Compound  Space group  System  Method  Remark  Result
gas-phase ion-pair formation e⁻ + IrCp(CO)(NH3) → Ir(CO)(NH3)⁺ + Cp⁻ + e⁻  -  -  ωB97M-V//ωB97X-D3(BJ)  not checked against measurements  thermochemical threshold at 0 K 8.51 eV
Au monomer at an A step, the kind with square microfacets, on Au(111)  -  -  transition-state theory on RPBE with r²SCAN+rVV10's prefactor  the same calculation in r2SCAN+rVV10 missed its lab check on barriers  edge-diffusion jump rate per path along the base of the step at 25 °C 260000 s⁻¹; edge-diffusion jump rate per path along the base of the step at 100 °C 6.7e+06 s⁻¹; edge-diffusion jump rate per path along the base of the step at 250 °C 2.7e+08 s⁻¹; edge-diffusion jump rate per path along the base of the step at 400 °C 2.1e+09 s⁻¹
O interstitial defect in a low-density amorphous InGaZnO₄ network (4.75 g cm⁻³)  -  at a site where it rests at charge 0 as a peroxide ion, with O bonded to Ga at 1.86 Å, and O bonded to Zn at 1.97 Å, In at 2.14 Å  DFT-r2SCAN  a learned potential made the glass; not checked against measurements, and a related check on crystals missed; the RPA puts such levels lower in energy; one site in one model  (2-/0) thermodynamic transition level below the conduction band edge 0.83 eV
oxygen vacancy in amorphous indium–zinc oxide (In:Zn atomic ratio 1:1)  -  simulation cell of 162 atoms, sample ID 4  HISS + transition-state theory with r²SCAN prefactors  a learned potential made the glass; not checked against measurements; the highest saddle's energy is only estimated  log10 D (cm²/s) at 100 °C, q = +2 -23.4; log10 D (cm²/s) at 200 °C, q = +2 -18.7; log10 D (cm²/s) at 300 °C, q = +2 -15.6; log10 D (cm²/s) at 400 °C, q = +2 -13.5
gas-phase reaction SiH3(NEt2) → SiH3(NHEt) + C2H4  -  -  CCSD(T)//PBE0-D3(BJ)  not checked against measurements  reaction enthalpy at 298 K 69.0 kJ mol⁻¹
the gas-phase dissociative ionization e⁻ + RuEt(CO) → RuEt⁺ (rearranged) + CO + 2 e⁻  -  -  CCSD(T)//ωB97X-D3(BJ)  not checked against measurements  thermochemical threshold at 0 K 9.08 eV
gaseous Si(NSi2H6)  -  name: (disilylamido)silicon  ωB97M-V//ωB97X-D3(BJ)  -  positive-ion energy change on relaxing from the neutral's geometry -0.40 eV; ΔE_relax (anion, neutral geometry → anion geometry) -0.28 eV
gas-phase dissociative ionization e⁻ + AlH3(thf) → AlH3⁺ + THF + 2 e⁻  -  thf: tetrahydrofuran  CCSD(T)//ωB97X-D3(BJ)  not checked against measurements  thermochemical threshold at 0 K 11.55 eV
amorphous Ga₂O₃  -  Ga atom (bonded to 4 O at 1.84 to 1.90 Å) (the higher in coupling of 2 such), sample 4, generated by quenching, no defect introduced  HSE06 on r²SCAN geometries  such values missed their lab check; a learned potential made the glass; the sign means little, as η is near 1  ⁷¹Ga QCC (C_Q) 15.6 MHz
the gas-phase reaction Sc(MeCp)3 → Sc(cyclo[C(CH2)CHCHCHCH])(MeCp) + cyclo[C(CH3)CHCH2CHCH]  -  -  transition-state theory on ωB97M(2)//PBE0-D3(BJ) with Lindemann falloff  the same calculation in ωB97M-V missed its lab check on main-group rates; the saddle lies below the separated products; a bond opens before this saddle, over an unknown barrier  common logarithm of an upper bound to k in s⁻¹ at 300 °C, N₂ bath gas at 100 Pa -4.7
O-site F dopant in amorphous InGaZnO (In/Ga/Zn = 10/1/1)  -  O site originally coordinated by four In atoms at 2.09, 2.15, 2.26 and 2.42 Å  DD-PBE0  a learned potential made the glass; not checked against measurements; one site in one model  incorporation energy of ½F₂ into the O vacancy (initial charge 0, final charge +1, Fermi energy at the CBM, negative if exothermic) -4.20 eV; incorporation energy of ½F₂ into the O vacancy (initial charge +2, final charge +1, Fermi energy at the CBM, negative if exothermic) -4.58 eV
Lu2Ni2Al  Immm  r2SCAN structure, axes a < b < c  LAK  -  ballistic-limit conductance per cross-sectional area, current crossing the (001) plane 0.525 ×10¹⁵ S/m²; ballistic-limit conductance per cross-sectional area, current crossing the (100) plane 0.673 ×10¹⁵ S/m²; ballistic-limit conductance per cross-sectional area, current crossing the (010) plane 0.343 ×10¹⁵ S/m²; ballistic-limit conductance per cross-sectional area, current crossing the (110) plane 0.593 ×10¹⁵ S/m²; ballistic-limit conductance per cross-sectional area, current crossing the (101) plane 0.687 ×10¹⁵ S/m²; ballistic-limit conductance per cross-sectional area, current crossing the (011) plane 0.406 ×10¹⁵ S/m²
thermal ALD of RuSi on Ru/Si-terminated CsCl-type RuSi(110) from Ru(CO)5, then SiH3Cl  -  doses: 10 Pa for 2 s then 100 Pa for 10 s, with 5 s purges  a mean-field microkinetic model on optB88-vdW//rev-vdW-DF2 (worse than guessing on published processes)  this model missed its lab check; growth from the precursor alone may be false; the model has no sink for the precursor's carbon, so any that stays limits growth; saturation is unsure, as dense layers rebuild the surface; unlimited, CVD-like growth from an endless supply of gas, off the film's composition  net Ru loading per cycle at T = 300 °C 31000 atoms/nm²; net Si loading per cycle at T = 300 °C 18 atoms/nm²
reaction Ta(HN(CH3)2)(N(CH3)2)4N* → Ta(N(CH3)2)4N* + HN(CH3)2* on N-terminated ε-TaN(10-11)  -  -  rev-vdW-DF2  this method puts whole depositions too far uphill  ΔE of reaction with adsorbates at infinite separation -2.79 eV
elementary step P2* → 2P* on the Ir(111) surface  -  -  rev-vdW-DF2  not checked against measurements  ΔE of reaction with adsorbates at infinite separation -1.22 eV
sigma-9 (114)[11̄0] symmetric tilt grain boundary in bcc Mo containing Ta  -  substitutional at the most compressed Mo site, one solute per 0.84 nm²  DFT-r2SCAN  this method missed its lab check  energy of the segregated solute minus that of the solute on a substitutional site in bulk Mo 0.55 eV
bare Ru(0001) surface  -  reaction MoO2Cl2 → MoO2Cl2* (between the inhibitors) at a full inhibitor layer of butanethiol (bound by BuSH → C4H9S* + ½ H2; 5.7 per nm²), less one molecule per cell,, lateral cell area 1.57 nm², under 10 Pa of gas  transition-state theory on r²SCAN+rVV10  not checked against measurements; from a constrained structure, not a true saddle; the adsorbed precursor is ionized, so this holds only at about one per cell; the top may be a constrained point on the way into the layer; with estimated vibrations  log10 of the net rate per site in s⁻¹ at 250 °C, for this reaction in the absence of competing ones 3.1; log10 of the net rate per site in s⁻¹ at 400 °C, for this reaction in the absence of competing ones 2.3; log10 of the net rate per site in s⁻¹ at 550 °C, for this reaction in the absence of competing ones 1.9
Cu substituting for one Si atom in the top layer of the Co/Si-terminated CoSi(100) surface  -  -  RPBE on rescaled rev-vdW-DF2 geometries  the same calculation in rev-vdW-DF2 missed its lab check on pure metals; the clean slab may be magnetic  substitution energy of Cu for Si relative to bulk Cu and bulk Si 1.56 eV
aqueous-phase H₂SO₅ oxidation of the Si(SiH₃)F₂-SiH₃ cluster model of Si at its Si-Si bond  -  extra explicit H2O: 3, etchant: 1 M and preassociated, oxidation: multistep  B3LYP-D4/C-PCM  this method missed its lab check  free-energy increase ΔG at 25 °C between the two states identified by ωB97M-V as setting the barrier 64.4 kJ mol⁻¹
He + Sn system (two neutral atoms in free space)  -  lowest-energy state found, with respect to the isolated atoms  scalar-relativistic r²SCAN  not checked against measurements  interatomic potential energy U(r) at r = 0.1 Å 6729.6 eV; interatomic potential energy U(r) at r = 0.125 Å 4645.3 eV; interatomic potential energy U(r) at r = 0.15 Å 3383.5 eV; interatomic potential energy U(r) at r = 0.2 Å 2013.9 eV; interatomic potential energy U(r) at r = 0.25 Å 1306.0 eV; interatomic potential energy U(r) at r = 0.3 Å 877.4 eV
F-43m phase of SiGe with P-for-Ge substitution at 6.25% of the Ge positions (doping level 1.5×10²¹ cm⁻³)  -  neutral dopants arranged periodically in an ordered alloy, fixed undoped r2SCAN cell, without spin-orbit interaction  DFT-r2SCAN  the same calculation in HSE06 missed its lab check; the sampled k-points may miss some valleys  EF relative to the VB edge 1.124 eV; electron optical mass 0.401 m0; bare free-carrier plasmon energy 2.24 eV
non-crystalline In–Ga–Zn oxide with [In]:[Ga]:[Zn] = 2:1:1  -  O atom (bonded to 2 In and 1 Ga; 3.78 Å from the defect) at an O vacancy (charge +2; the missing O was bonded to 2 In and 1 Ga; nearest metals In at 2.2 Å, Ga at 2.7 Å, Zn at 2.7 Å, In at 2.7 Å and Zn at 3.0 Å)  DFT-r2SCAN  not checked against measurements; a learned potential made the glass; without the cell's charged background, about 0.2 eV higher per unit of positive charge; with the core hole its sign may differ  initial-state oxygen 1s core-electron binding energy minus its mean value in the film without defects 0.30 eV; initial-state oxygen 1s core-electron binding energy minus that of the same atom without the defect 0.14 eV
AlN(10-10), with one F on each top Al and one H on each top N  -  etch step *Al + *NH + HCl(g) + H2O(g) → *Al-Cl + *NH-H + H2O(g) (HCl splitting its H-Cl bond over Al and NH, with H2O as the proton's relay), 0.93 nm² cell  HSE06-D3(BJ)//r²SCAN+rVV10  not checked against measurements  activation energy from the adsorbed state 2.23 eV; transition-state energy relative to the separated reactants 1.16 eV; Ea,rev (from adsorbed products) 0.20 eV
SiOCH model surface of methylated a-SiO₂ (2.8 Si-CH₃/nm², 1.4 OH/nm²)  -  reaction O-[C5H13O2Si]* + MoO2Cl2 → O-MoO2Cl* + [C5H13O2Si]Cl at a full inhibitor layer of trimethoxy(propyl)silane (bound by Si(nPr)(OMe)3 + H* → SiC5H13O2* + CH4O; 0.7 per nm²), lateral cell area 1.45 nm², under 10 Pa of gas  transition-state theory on rev-vdW-DF2//r²SCAN+rVV10  not checked against measurements; one patch of a glass that a learned potential made; the slab may have a lower form; with estimated vibrations  log10 of the forward rate constant from the adsorbed state (s⁻¹) at 400 °C 2.8